{"compound": "VWMnFe3Al2", "space_group": "R3m", "system": "(0001) surface, no spin", "method": "r²SCAN", "surface energy [J/m2]": 3.74}
{"compound": "SnPd2Sr(0001) surface", "space_group": "P63/mmc", "method": "r²SCAN", "surface energy [J/m2]": 0.87}
{"compound": "CuPt2Co(10-14) surface", "space_group": "R-3m", "method": "r²SCAN", "surface energy [J/m2]": 1.69}
{"compound": "RuCoP2(10-13) surface", "space_group": "P63/mmc", "system": "without spin polarization", "method": "r²SCAN", "remark": "perhaps lowered by a distortion", "surface energy [J/m2]": 0.97}
{"compound": "Al15Zn16Ge2As15S16(01-12) surface", "space_group": "R3m", "method": "r²SCAN", "remark": "may be polar", "surface energy [J/m2]": 0.70}
{"compound": "HfCuKS3(1 3 0) surface", "space_group": "Cmcm", "method": "r²SCAN+rVV10", "surface energy [J/m2]": 0.58}
{"compound": "ordered Sc2Se0.5S2.5(0 0 1) surface", "space_group": "C2/m", "method": "r²SCAN", "remark": "may be polar", "surface energy [J/m2]": 0.96}
{"compound": "ordered K0.5Na0.5P(0 0 1) surface", "space_group": "P212121", "method": "r²SCAN", "surface energy [J/m2]": 0.28}